Calculated properties

According to r²SCAN+rVV10, the reaction CCTBA → Co2(CO)6* + C6H10* (CCTBA = dicobalt hexacarbonyl tert-butylacetylene) at a full inhibitor layer of butanethiol (bound by BuSH → C4H9S* + ½ H2; 5.6 per nm²), less one molecule per cell, on bare TiN(100) slab (1.78 nm² cell) (remark: not checked against measurements; a surface atom is drawn up, over an unknown barrier; from a constrained structure, not a true saddle; the inhibitors move aside, over an unknown barrier; the reference layer relaxed to a lower form) has an energy of the transition state with respect to the separated reactants of 6.45 eV.
According to optB88-vdW//r²SCAN+rVV10, (cyclopentadienyl)tris(dimethylamido)zirconium adsorbed on a full inhibitor layer of (dimethylamino)trimethylsilane (bound by SiMe3(NMe2) + H* → SiC3H9* + C2H7N; 2.5 per nm²), less one molecule per cell, on amorphous HfO2 with 6.7 OH per nm² (1.19 nm² cell) (remark: not checked against measurements; one patch of a glass that a learned potential made) has an energy change on adsorption of the intact molecule (negative if bound) of -1.44 eV.
At the transition-state theory on ωB97M-V//r²SCAN+rVV10 level, the reaction MoOCl4 → MoOCl4* (with its Mo=O added across a bond of the surface's Si, which opens) on α-cristobalite SiO2(101) with 4.9 Cl per nm² (1.63 nm² cell, gas at 10 Pa) (remark: r2SCAN+rVV10 missed its lab check on sticking probabilities; with estimated vibrations) shows a log10 of the surface reaction rate constant relative to the adsorbed state, k in s⁻¹, T = 250 °C of -13.2.
According to HSE06-D3(BJ)//r²SCAN+rVV10, the reaction Mo(CO)6 → Mo(CO)5* + CO on H/Si(110) (1 H on each first-layer Si) (1.25 nm² cell) (remark: not checked against measurements) has a reaction energy from the separated reactants to the adsorbed products of 0.25 eV, a reaction energy to the fully separated products, referenced to the separated reactants of 0.38 eV and a desorption energy of the gaseous by-product of 0.13 eV.
At the transition-state theory on optB88-vdW//r²SCAN+rVV10 level, the reaction MoF6 → MoF5* + F* on bare Ru(10-10) (0.92 nm² cell, gas at 10 Pa) (remark: r2SCAN+rVV10 missed its lab check on sticking probabilities; its electronic state is in doubt; r2SCAN+rVV10's magnetism here may be an artefact) shows a log10(r_net / s⁻¹) per site at 150 °C, competing reactions neglected of 4.2, a log10(r_net / s⁻¹) per site at 250 °C, competing reactions neglected of 4.2, a log10(r_net / s⁻¹) per site at 350 °C, competing reactions neglected of 4.1 and a log10(r_net / s⁻¹) per site at 450 °C, competing reactions neglected of 3.9.
At the r²SCAN+rVV10 level, tricarbonyl(trimethylenemethane)ruthenium adsorbed on a full inhibitor layer of imidazole (bound by imidazole → C3H3N2* + ½ H2; 6.1 per nm²), less one molecule per cell, on Cu(111) (clean surface) (1.48 nm² cell) (remark: not checked against measurements) shows an energy change on adsorption of the intact molecule (negative if bound) of -0.59 eV.
At the transition-state theory on r²SCAN+rVV10 level, (cyclopentadienyl)tris(dimethylamido)hafnium adsorbed on a full inhibitor layer of benzenethiol (bound by PhSH → C6H5S* + ½ H2; 2.0 per nm²), less one molecule per cell, on W(110) (clean surface) (1.48 nm² cell, gas at 10 Pa) (remark: not checked against measurements; with estimated vibrations) shows a log10 of the equilibrium fractional coverage by the intact molecule at 250 °C, ignoring reactions of 0.0.
At the r²SCAN+rVV10 level, the reaction O-H* + Ru(C6H6)(chd) → O-Ru(chd)(C6H6·H)* (Ru(C6H6)(chd) = (benzene)(1,3-cyclohexadiene)ruthenium) on hydroxylated ZrO2(-111) in the monoclinic phase, with 4.5 bridging OH/nm² (1.33 nm² cell) (remark: not checked against measurements) shows an annealed-surface reaction energy, separated reactants to adsorbed products of 0.18 eV.
At the transition-state theory on HSE06-D3(BJ)//r²SCAN+rVV10 level, the reaction Ru(PhEt)* + H2 → Ru(H2)* + PhEt on amorphous WO3 with 4.1 OH per nm² (a model of tungsten's native oxide), carrying the product of Ru(PhEt)(Et-chd) → Ru(PhEt)* + Et-chd (1.46 nm² cell, gas at 10 Pa) (remark: not checked against measurements; a lower path may exist; a spin crossing wasn't calculated; its electronic state is in doubt; one patch of a glass that a learned potential made; the adsorbed product is no minimum; the precursor's own reaction is doubtful; the products lie above the transition state; the saddle covers only an earlier part of the step) shows a log10(r_net / s⁻¹) per site at 150 °C, competing reactions neglected of -18.3, a log10(r_net / s⁻¹) per site at 250 °C, competing reactions neglected of -13.3, a log10(r_net / s⁻¹) per site at 350 °C, competing reactions neglected of -9.8 and a log10(r_net / s⁻¹) per site at 450 °C, competing reactions neglected of -7.4.
According to transition-state theory on optB88-vdW//r²SCAN+rVV10, ethanol adsorbed on wurtzite CoO(0001) with 5.7 bridging OH per nm² (a model of cobalt's native oxide) (1.40 nm² cell, gas at 10 Pa) (remark: not checked against measurements; includes a rearrangement of the surface; this method nearly closes the oxide's gap) has a log10 of the equilibrium fractional coverage by the intact molecule at 250 °C, ignoring reactions of -1.4.
According to transition-state theory on HSE06-D3(BJ)//r²SCAN+rVV10, MoO2Cl2 adsorbed on a full inhibitor layer of pinacolborane (bound by HBpin + H* → BC6H12O2* + H2; 2.7 per nm²), less one molecule per cell, on amorphous Al2O3 surface with an OH density of 7.2 nm⁻² (1.11 nm² cell, gas at 10 Pa) (remark: not checked against measurements; one patch of a glass that a learned potential made; the slab has a lower form; with estimated vibrations) has a log10 of the equilibrium fractional coverage by the intact molecule at 400 °C, ignoring reactions of -2.1.
According to transition-state theory on r²SCAN+rVV10, Mo(CO)6 adsorbed on a full inhibitor layer of N,N-dimethylaniline (bound by PhNMe2 → C8H10N* + ½ H2; 2.0 per nm²) on Mo(110) (clean surface) (1.54 nm² cell) (remark: not checked against measurements; with estimated vibrations) has an activation energy of non-dissociative desorption at 250 °C (Arrhenius) of 0.51 eV, a log10(A_des / s⁻¹) for molecular desorption at 250 °C of 16.4, a base-10 logarithm of the rate constant for desorption of the intact molecule in s⁻¹ at 150 °C of 10.4, a base-10 logarithm of the rate constant for desorption of the intact molecule in s⁻¹ at 250 °C of 11.5 and a base-10 logarithm of the rate constant for desorption of the intact molecule in s⁻¹ at 350 °C of 12.3.
At the optB88-vdW//r²SCAN+rVV10 level, the reaction Ru(dmpd)2 → C14H21Ru* + H* (by C-H scission; Ru(dmpd)2 = bis(2,4-dimethylpentadienyl)ruthenium) on Pt(111) (clean surface) (1.07 nm² cell) (remark: r2SCAN+rVV10 missed its lab check on barriers; a higher saddle may lie on the way; its electronic state is in doubt) shows an energy of the transition state with respect to the separated reactants of -1.13 eV.
At the HSE06-D3(BJ)//r²SCAN+rVV10 level, the reaction O-[C5H5N]* + MoO2Cl2 → O-MoOCl2(O[C5H5N])* at a full inhibitor layer of pyridine (bound by pyridine → C5H4N* + H*; 2.0 per nm²), less one molecule per cell, on amorphous MoO3 with 4.1 OH per nm² (a model of molybdenum's native oxide) (1.46 nm² cell) (remark: not checked against measurements; one patch of a glass that a learned potential made) shows a reaction energy from the separated reactants to the adsorbed products of 0.15 eV.